Simulation summary

- C in place of one Ir atom 2.2 Å below the Ir(111) surface, C relaxes off the site: rev-vdW-DF2 (remark: this method missed its lab check on pure metals) substitution energy (C taken from gaseous CH4 minus 2 H2, Ir returned to solid Ir) 3.60 eV, segregation energy (from the like site 4.4 Å deep, negative if this site is favored) -0.97 eV
- single Sb_Si defect in the first atomic layer of Ni/Si-terminated NiSi(111), b < a < c setting: r²SCAN+rVV10 on rescaled rev-vdW-DF2 geometries (remark: the same calculation in rev-vdW-DF2 missed its lab check on pure metals) substitution energy (Sb taken from gaseous SbH3 minus 3/2 H2, Si returned to solid Si) -2.08 eV, segregation energy (from the like site 4.9 Å deep, negative if this site is favored) -2.24 eV
- Ni in place of one Mo atom in the top plane of the stepped Mo(321) surface: r²SCAN+rVV10 on rescaled rev-vdW-DF2 geometries (remark: the same calculation in rev-vdW-DF2 missed its lab check on pure metals) substitution energy (Ni taken from ferromagnetic solid Ni, Mo returned to solid Mo) -0.32 eV, segregation energy (from the like site 4.0 Å deep, negative if this site is favored) -1.31 eV
- substitutional B at the Sc site 4.9 Å below the Al/Sc-terminated Al3Sc(111) surface, B does not stay on-site when relaxed: rev-vdW-DF2 (remark: this method missed its lab check on pure metals) substitution energy (B taken from gaseous BH3 minus 3/2 H2, Sc returned to solid Sc) 2.72 eV
- substitutional silicon impurity on a host site 0.7 Å below the stepped (211) face of rhodium: rev-vdW-DF2 (remark: this method missed its lab check on pure metals) substitution energy (Si taken from solid Si, Rh returned to solid Rh) -2.08 eV, segregation energy (from the like site 4.5 Å deep, negative if this site is favored) -0.97 eV
- Ta in place of one Pt atom 2.3 Å below the Pt(111) surface: BEEF-vdW on rescaled rev-vdW-DF2 geometries (remark: the same calculation in rev-vdW-DF2 missed its lab check on pure metals) substitution energy (Ta taken from solid Ta, Pt returned to solid Pt) -3.79 eV, segregation energy (from the like site 4.6 Å deep, negative if this site is favored) -0.27 eV
- hafnium substituted for one ruthenium atom 4.2 Å beneath the CsCl-type RuSi(110) surface terminated by both ruthenium and silicon: r²SCAN+rVV10 on rescaled rev-vdW-DF2 geometries (remark: the same calculation in rev-vdW-DF2 missed its lab check on pure metals) substitution energy (Hf taken from solid Hf, Ru returned to solid Ru) 2.02 eV
- O in place of one Si atom 2.8 Å below the Si/Ti-terminated C54-TiSi2(131) surface, axes a < b < c, O relaxes off the site: rev-vdW-DF2 (remark: this method missed its lab check on pure metals) substitution energy (O taken from gaseous H2O minus H2, Si returned to solid Si) 1.32 eV, segregation energy (from the like site 4.6 Å deep, negative if this site is favored) -0.38 eV
- one nickel atom incorporated on the tantalum sublattice of TaSi2 at 0.8 Å below the silicon-terminated (10-12) face: rev-vdW-DF2 (remark: this method missed its lab check on pure metals) substitution energy (Ni taken from ferromagnetic solid Ni, Ta returned to solid Ta) 0.77 eV, segregation energy (from the like site 4.2 Å deep, negative if this site is favored) -1.57 eV
- IrAl(110) slab with one Zn atom substituted at the Al site 4.4 Å below its Al/Ir-terminated surface: r²SCAN+rVV10 on rescaled rev-vdW-DF2 geometries (remark: the same calculation in rev-vdW-DF2 missed its lab check on pure metals) substitution energy (Zn taken from solid Zn, Al returned to solid Al) 1.38 eV
- Hf substituting for one Mo atom at a depth of 3.1 Å in Si-terminated tetragonal MoSi2(112): BEEF-vdW on rescaled rev-vdW-DF2 geometries (remark: the same calculation in rev-vdW-DF2 missed its lab check on pure metals) substitution energy (Hf taken from solid Hf, Mo returned to solid Mo) 0.83 eV, segregation energy (from the like site 5.0 Å deep, negative if this site is favored) -0.39 eV
- Al(111) with one top-layer Al atom replaced by B, B does not stay on-site when relaxed: r²SCAN+rVV10 on rescaled rev-vdW-DF2 geometries (remark: the same calculation in rev-vdW-DF2 missed its lab check on pure metals) substitution energy (B taken from gaseous BH3 minus 3/2 H2, Al returned to solid Al) 0.80 eV, segregation energy (from the like site 4.7 Å deep, negative if this site is favored) -0.24 eV
- Pt in place of one Cu atom 5.4 Å below the Cu(100) surface: RPBE on rescaled rev-vdW-DF2 geometries (remark: the same calculation in rev-vdW-DF2 missed its lab check on pure metals) substitution energy (Pt taken from solid Pt, Cu returned to solid Cu) -0.61 eV
- P substituting for one Si atom at a depth of 2.7 Å in Si-terminated IrSi(011), b < a < c setting: r²SCAN+rVV10 on rescaled rev-vdW-DF2 geometries (remark: the same calculation in rev-vdW-DF2 missed its lab check on pure metals) substitution energy (P taken from gaseous PH3 minus 3/2 H2, Si returned to solid Si) 0.29 eV, segregation energy (from the like site 4.5 Å deep, negative if this site is favored) 0.12 eV
- single Cu_Si defect in the first atomic layer of Co/Si-terminated CoSi2(110): BEEF-vdW on rescaled rev-vdW-DF2 geometries (remark: the same calculation in rev-vdW-DF2 missed its lab check on pure metals) substitution energy (Cu taken from solid Cu, Si returned to solid Si) 0.75 eV, segregation energy (from the like site 3.8 Å deep, negative if this site is favored) -0.62 eV
- single O-for-Al substitution in the surface plane of CoAl(110) with mixed Al/Co termination, O does not stay on-site when relaxed: rev-vdW-DF2 (remark: this method missed its lab check on pure metals; metastable, as the impurity lies lower away from the site) substitution energy (O taken from gaseous H2O minus H2, Al returned to solid Al) 2.47 eV, segregation energy (from the like site 4.1 Å deep, negative if this site is favored) -1.85 eV
- single Zr dopant replacing a host atom 2.1 Å under the Ru(0001) surface: BEEF-vdW on rescaled rev-vdW-DF2 geometries (remark: the same calculation in rev-vdW-DF2 missed its lab check on pure metals) substitution energy (Zr taken from solid Zr, Ru returned to solid Ru) -0.80 eV, segregation energy (from the like site 4.2 Å deep, negative if this site is favored) -0.47 eV
- Ga in place of one Ru atom 2.1 Å below the Al/Ru-terminated RuAl(110) surface: rev-vdW-DF2 (remark: this method missed its lab check on pure metals) substitution energy (Ga taken from gaseous GaH3 minus 3/2 H2, Ru returned to solid Ru) -1.40 eV, segregation energy (from the like site 4.2 Å deep, negative if this site is favored) -0.49 eV
- θ-CuAl2(001) slab with one In atom substituted at the Cu site 3.5 Å below its Al-terminated surface: rev-vdW-DF2 (remark: this method missed its lab check on pure metals) substitution energy (In taken from gaseous InH3 minus 3/2 H2, Cu returned to solid Cu) -0.22 eV
- one antimony atom incorporated on the nickel sublattice of NiSi2 at 0.7 Å below the silicon-terminated (111) face, Sb does not stay on-site when relaxed: RPBE on rescaled rev-vdW-DF2 geometries (remark: the same calculation in rev-vdW-DF2 missed its lab check on pure metals) substitution energy (Sb taken from gaseous SbH3 minus 3/2 H2, Ni returned to ferromagnetic solid Ni) 0.20 eV